DFT results

According to r²SCAN molecular dynamics, one impact of a neutral 50 eV Ar atom on a-SiO2 with 2.1 OSiMe3 nm⁻² and 2.1 OH nm⁻² (incident along the surface normal, on a trajectory passing 1.65 Å from the H atom 1.5 Å above the top and 0.92 Å from the O atom 1.2 Å below the top, substrate at 0 K) (remark: one trajectory, not a mean; a learned potential made the glass) has a shortest distance reached between the projectile and any carbon atom of 2.57 Å, a shortest distance reached between the projectile and any hydrogen atom of 1.79 Å, a shortest distance reached between the projectile and any oxygen atom of 1.58 Å and a shortest distance reached between the projectile and any silicon atom of 1.98 Å.